First-principles data

When gaseous SiHFI⁺ (singlet, cation of: fluoroiodosilyl radical) is calculated with ωB97X-D3(BJ), the Hirshfeld charge on Si is 0.72 e, the Hirshfeld charge on H is 0.04 e, the Hirshfeld charge on F is -0.10 e and the Hirshfeld charge on I is 0.34 e.
When the gas-phase reaction CH3NC(CH3)NCH2 → CH3C(N)NCH2 + CH3 is calculated with a collision-limit estimate on CCSD(T)//PBE0-D3(BJ) with Lindemann falloff (remark: not checked against measurements), the log10 of the upper limit to the rate constant in s⁻¹ at 300 °C in 100 Pa of N$_2$ is -9.7.
When an O atom (bonded to 2 In and 1 Ga; to 3 In and 1 Ga without the defect; 2.87 Å from the defect) at an O vacancy holding one H (charge -1; as H on metal; the missing O was bonded to 2 In and 1 Ga; nearest metals In at 1.6 Å, In at 2.0 Å, In at 2.9 Å, In at 3.5 Å and Ga at 3.5 Å) in low-density amorphous structure of InGaZnO$_4$ at 5.24 grams per cubic centimetre is calculated with LAK on r2SCAN geometries (remark: such values missed their lab check; a learned potential made the glass; metals trap two of the electrons, and in HSE06 such forms are almost never as stable as charge +1), the electric quadrupole coupling constant C_Q of the O-17 nucleus is 4.08 MHz.
We ran a collision-limit estimate on CCSD(T)//PBE0-D3(BJ) on the gas-phase reaction HfCl3(OCH2CF3) → HfCl3 + OCH2CF3 (remark: not checked against measurements) and found that its log₁₀ of the upper-bound high-pressure-limit rate coefficient in s⁻¹ at 200 °C is -38.9, its log₁₀ of the upper-bound high-pressure-limit rate coefficient in s⁻¹ at 300 °C is -28.7 and its log₁₀ of the upper-bound high-pressure-limit rate coefficient in s⁻¹ at 400 °C is -21.6.
When wurtzite GaN with Zn on 16.7% of the cation sites and Ti on 16.7% of the cation sites (stress-free, one quasi-random Ga32Zn8Ti8N48 cell) is calculated with DFT-LDA (remark: not checked against measurements), the lattice parameter a is 3.181 Å and the lattice constant c is 5.140 Å.
We ran transition-state theory on rev-vdW-DF2//r2SCAN+rVV10 on the reaction Hf(NMe2)4 → HfC8H24N4(H)* (in which the surface's O-H bond parts, with what it took from the surface in brackets; Hf(NMe2)4 = tetrakis(dimethylamido)hafnium) at a full inhibitor layer of methoxytrimethylsilane (bound by SiMe3(OMe) + H* → SiC3H9* + CH4O; 2.5 per nm²) on amorphous HfO$_2$ surface with an OH density of 6.7 nm⁻² (1.19 nm² cell, gas at 10 Pa) (remark: not checked against measurements; an unconfirmed saddle; one patch of a glass that a learned potential made; with estimated vibrations) and found that its Arrhenius activation energy at 250 °C, relative to the adsorbed state is 0.30 eV, its log10 of the surface reaction rate constant relative to the adsorbed state, k in s⁻¹, T = 250 °C is 8.3 and its log₁₀ of the forward reaction rate per surface site (s⁻¹) at 250 °C, back reaction ignored is -3.9.
We ran DD-PBE0 on Cl_O in amorphous In-Ga-Zn-O (In:Ga:Zn = 4:2:3) (Fermi level at the conduction band minimum, against ½Cl2 and ½O2) (remark: a learned potential made the glass; not checked against measurements; some of its traps are shallow in r2SCAN, and may ionise in a larger cell) and found that its σ(E$_f$) over sites, q = -1 is 0.66 eV.
We ran LAK on r2SCAN geometries on a Ga atom (bonded to 4 O at 1.81 to 1.89 Å) (the lower in coupling of 2 such) in amorphous In-Ga oxide (In:Ga = 1:5) (defect-free, quenched sample 2) (remark: such values missed their lab check; a learned potential made the glass) and found that its gallium-71 quadrupolar coupling C_Q is -14.9 MHz.
We ran ωB97X-D3(BJ) on gaseous Sn(NMe2)3⁻ (singlet, anion of: tris(dimethylamido)tin) and found that its Hirshfeld charge on Sn is 0.20 e and its net charge on each dimethylamido ligand from Hirshfeld population analysis is -0.41 e.
We ran HSE06 hybrid DFT on a vacancy on the Ga sublattice in zinc-blende gallium arsenide in F$\bar{4}$3m, #216 (charge 0, spin 3/2, about C3v symmetry, nucleus: As with 3 Ga at 2.46 Å, with the most spin) (remark: rough, as it's sensitive to the k-mesh) and found that its ⁷⁵As nuclear quadrupole coupling constant is 118 MHz and its η is 0.00.
We ran PBEsol ΔSCF on r2SCAN+rVV10 geometries on an O atom (bonded to 2 Si of the surface) of reacted MoO2Cl2 (split into Cl2MoO (on N) and O (on Si)) on Si(100)-(2×1) slab with one NH$_2$ at the same end of every dimer in a row and one H at the opposite end (coverage 0.85 per nm²) (remark: not checked against measurements; other products may be lower) and found that its ΔBE(O 1s) vs. O bonded to Mo in MoO$_2$Cl$_2$(g) is -2.86 eV.
When the dissociative (e,2e) reaction of gas-phase GeHBr$_3$ leading to neutral GeBr$_3$ and the H⁺ ion is calculated with r2SCAN-D4//ωB97X-D3(BJ) (remark: not checked against measurements), the thermodynamic energy threshold E$_{thr}$ at 0 K is 16.59 eV.
When the etch step (*Ge)2(*GeCl)GeCl + Cl2(g) → (*Ge)2GeCl2 + *GeCl2 (Cl2 breaking the Ge-Ge dimer bond) on germanium (100)-(2×1) with a single chlorine on each dimer atom (1.28 nm² cell) is calculated with rev-vdW-DF2//r2SCAN+rVV10 (remark: r2SCAN+rVV10 missed its lab check on barriers; a lower path may exist; its electronic state is in doubt), the E(TS) − E(adsorbed state) is 0.85 eV, the ΔE$_{TS}$ (relative to the separated reactants) is 0.70 eV, the reverse reaction barrier is 2.22 eV and the overall activation energy, taken as the largest climb from any state to a later one is 0.85 eV.
We ran HSE06-D3(BJ)//r2SCAN+rVV10 on the reaction Ni* + AlCl3(g) → [1 Al in Ni's place, with 1 Cl adsorbed]* + NiCl2(g) at a top Ni atom (originally bonded to 5 O) on bare NiO(100) (1.38 nm² cell) (remark: not checked against measurements) and found that its energy of reaction for the conversion is -1.22 eV.
We ran optB88-vdW//r2SCAN+rVV10 on W(CO)6 adsorbed on amorphous SiO$_2$ surface with an OH density of 4.1 nm⁻² (1.45 nm² cell) (remark: not checked against measurements; one patch of a glass that a learned potential made; the slab has a lower form) and found that its molecular E$_{ads}$, negative for exothermic adsorption is -0.96 eV.
When outward diffusive transport of H at the mixed Ni–Si termination of NiSi(111) (axes b < a < c, the most weakly bound atom of an adsorbed layer of 10.4 H atoms/nm² (8 per cell), with the others left on the surface, from its most stable site 2.15 to 4.3 Å deep to that up to 2.15 Å deep, no tunneling) is calculated with BEEF-vdW + harmonic transition-state theory on rescaled rev-vdW-DF2 geometries and vibrations (remark: not checked against measurements), the lg(k/s⁻¹) at 200 °C is 8.9, the lg(k/s⁻¹) at 300 °C is 9.6 and the lg(k/s⁻¹) at 400 °C is 10.1.
When P_Al at the Σ5(310)[001] STGB in RuAl (CsCl structure) (1.18 solute atoms per nm²) is calculated with LAK + Landauer transport (remark: the same calculation in r2SCAN missed its lab check on pure metals' clean boundaries; may not be converged), the segregation-induced change in GB specific resistance is 0.070 fΩ m², the areal resistance is 2.64 fΩ m², the electron reflection coefficient R (mean) is 77.4 % and the specific Landauer conductance (per unit area) is 0.2935 ×10¹⁵ S/m².
When the reaction N-H* + SiCl4 → N-SiCl3* + HCl on amorphous Si$_2$N$_2$O slab bearing NH$_2$ (1.7 nm⁻²), OH (3.4 nm⁻²) and NH (3.4 nm⁻²) (1.18 nm² cell) is calculated with HSE06-D3(BJ)//r2SCAN+rVV10 (remark: not checked against measurements; its edge-sharing tetrahedra may be unusually reactive; one patch of a glass that a learned potential made; the adsorbed by-product has given its proton to another atom; the slab has a lower form), the energy of the adsorbed products relative to the separated reactants is -1.07 eV and the by-product desorption energy is 0.84 eV.
When one H2 molecule on free-standing monolayer 1H-WSe2 with two Se vacancies, one in each face and as close as they can be is calculated with HSE06-D3(BJ) on r2SCAN+rVV10 geometries (remark: r2SCAN+rVV10 missed its lab check on the few such cases measured; the molecule can also react with the sheet), the E(physisorbed system) − E(clean surface) − E(free adsorbate) is -0.115 eV.
We ran r2SCAN meta-GGA on a Zn atom (bonded to 4 O; 3.28 Å from the defect) at an O vacancy holding one H (charge +1; as H on metal; the missing O was bonded to 1 Ga and 3 Zn; nearest metals Zn at 1.8 Å, Zn at 1.9 Å, Zn at 2.3 Å, Ga at 2.8 Å and Zn at 3.3 Å) in amorphous mixed oxide of indium, gallium and zinc in the atomic proportions 1:3:6 (remark: such values missed their lab check; a learned potential made the glass) and found that its QCC C_Q for Zn-67 is -15.8 MHz and its quadrupole asymmetry parameter η is 0.72.
When an O atom (bonded to 2 In, 1 Ga and 1 Zn; 2.69 Å from the defect) at interstitial H (charge +1; as a hydroxyl; nearest metals Ga at 2.3 Å, Zn at 2.5 Å, In at 2.5 Å, Ga at 2.6 Å and Zn at 2.9 Å) in amorphous In-Ga-Zn oxide (In:Ga:Zn = 2:1:2) is calculated with LAK on r2SCAN geometries (remark: such values missed their lab check; a learned potential made the glass), the electric quadrupole coupling constant C_Q of the O-17 nucleus is 2.41 MHz.
We ran rev-vdW-DF2 on adsorbed HN(CH$_3$)$_2$ on the Ni-terminated (100) surface of δ-Ni$_2$Si (axis convention b < a < c) (remark: this method missed its lab check on binding energies) and found that its ΔG of adsorption at 200 °C and a pressure of 10 Pa, harmonic adsorbate model is -0.24 eV, its ΔG of adsorption at 300 °C and a pressure of 10 Pa, harmonic adsorbate model is 0.01 eV and its ΔG of adsorption at 400 °C and a pressure of 10 Pa, harmonic adsorbate model is 0.26 eV.
When the reaction CH3CHO* → CH3CO* + H* on Cu(111) is calculated with harmonic transition-state theory on r2SCAN+rVV10//rev-vdW-DF2 (remark: the same calculation in rev-vdW-DF2 missed its lab check on barriers), the log10 k$_{fwd}$ (s⁻¹) at 200 °C is 6.4, the log10 k$_{fwd}$ (s⁻¹) at 300 °C is 7.4, the log10 k$_{fwd}$ (s⁻¹) at 400 °C is 8.1, the log10 of the reverse rate constant in s⁻¹ at 300 °C, per site at unit coverages is 7.6 and the log10 of the reactive sticking probability at 300 °C is -4.1.
When an O atom (bonded to 2 Ga and 1 Zn; 3.07 Å from the defect) at an O vacancy (charge 0; the missing O was bonded to 3 Ga; nearest metals Ga at 1.5 Å, Ga at 1.9 Å, Ga at 2.5 Å, Ga at 3.1 Å and Ga at 3.5 Å) in amorphous gallium-zinc oxide (5:1 Ga:Zn) is calculated with HSE06 on r2SCAN geometries (remark: such values missed their lab check; a learned potential made the glass), the electric quadrupole coupling constant C_Q of the O-17 nucleus is 5.43 MHz.